Simulation summary

Within DFT (PBEsol), HfBF in P-3m1, No. 164 is found to have a total magnetic moment per atom of 0.00 μB per atom.
Within DFT (r2SCAN), Yb3Tl2H2 in I4/mmm, No. 139 is found to have a total magnetic moment per atom of 0.00 μB per atom.
Within DFT (r2SCAN), HfRh2Zn in Fm-3m, No. 225 is found to have a total magnetic moment per atom of 0.00 μB per atom.
ZrNbN2 in R-3m, No. 166 was studied in DFT (r2SCAN), where its total magnetic moment per atom equals 0.00 μB per atom.
LiBr3·2H2O in P2/m, No. 10 was studied in r²SCAN+rVV10, where its total magnetic moment per atom equals 0.00 μB per atom.
Yb4As2O in I4/mmm, No. 139 was studied in DFT (r2SCAN), where its total magnetic moment per atom equals 0.00 μB per atom.
BaB2O2(OH)2 in C2/m was studied in DFT (r2SCAN), where its total magnetic moment per atom equals 0.00 μB per atom.
(NOF2)(BF4) in Cm, No. 8 was studied in optB86b-vdW, where its total magnetic moment per atom equals 0.00 μB per atom.
Within DFT (r2SCAN), Al2CO (aluminum monoxycarbide) in Pmc21, No. 26 is found to have a total magnetic moment per atom of 0.00 μB per atom.
BiSBr in P4/nmm was studied in r²SCAN+rVV10, where its total magnetic moment per atom equals 0.00 μB per atom.
Within DFT (r2SCAN), TlCu2Te2 in I4/mmm, No. 139 is found to have a total magnetic moment per atom of 0.00 μB per atom.
Li2IrAl in Fm-3m was studied in DFT (PBE), where its total magnetic moment per atom equals 0.00 μB per atom.
Within r²SCAN+rVV10, Cs2KBi in P63/mmc is found to have a total magnetic moment per atom of 0.00 μB per atom.
Within vdW-DF-cx, Bi2SnTe4 in R-3m, No. 166 is found to have a total magnetic moment per atom of 0.00 μB per atom.
BaCuSbSe3 in Cmcm was studied in hybrid DFT (HSE06), where its total magnetic moment per atom equals 0.00 μB per atom.
Within DFT (r2SCAN), LiScSe2 in P4/mmm, No. 123 is found to have a total magnetic moment per atom of 0.00 μB per atom.
RbAuCl2 in I-42m, No. 121 was studied in r²SCAN+rVV10, where its total magnetic moment per atom equals 0.00 μB per atom.
CrB-type ThIr was studied in DFT (r2SCAN), where its total magnetic moment per atom equals 0.00 μB per atom.
hexagonal barium bromide was studied in r²SCAN+rVV10, where its total magnetic moment per atom equals 0.00 μB per atom.
Within r²SCAN+rVV10, PdP4S4 in P42/n, No. 86 is found to have a total magnetic moment per atom of 0.00 μB per atom.
Within r²SCAN+rVV10, Li2GeO3 in Cmc21 is found to have a total magnetic moment per atom of 0.00 μB per atom.
TlSrPOS3 in Pnma, No. 62 was studied in DFT (r2SCAN), where its total magnetic moment per atom equals 0.00 μB per atom.
Within r²SCAN+rVV10, Ba2Ge3Te in Cmcm is found to have a total magnetic moment per atom of 0.00 μB per atom.
ThIrP in P-6m2, No. 187 was studied in DFT (PBEsol), where its total magnetic moment per atom equals 0.00 μB per atom.